DFT results

hexagonal La2O3, Si-O pair (Si_{La}–O_{i}), charge +2, spin 1/2, about Cs symmetry, nucleus: La with 7 O at 2.34 to 2.77 Å, 4.77 Å from the atom with the most spin
functional: DD-PBE0 on HSE06 geometries
remark: the isotropic part lacks core polarization
isotropic ¹³⁹La hyperfine coupling a: 4.48 MHz
axial ¹³⁹La hyperfine coupling b (A∥ = a + 2b): 0.79 MHz

HfZrO4 (Pc, No. 7), La-N pair (La_{Zr}–N_{O}), polar orthorhombic phase, Hf and Zr in alternate (001) planes, charge +1, spin 1/2, on the O site with 2 Hf and 2 Zr at a mean 2.19 Å, about C1 symmetry, nucleus: La with 7 O at 2.26 to 2.73 Å and 1 N at 2.67 Å, part of the defect, 2.67 Å from the atom with the most spin
functional: DD-PBE0 on HSE06 geometries
remark: the isotropic part lacks core polarization
isotropic ¹³⁹La hyperfine coupling a: -8.61 MHz
axial ¹³⁹La hyperfine coupling b (A∥ = a + 2b): -2.42 MHz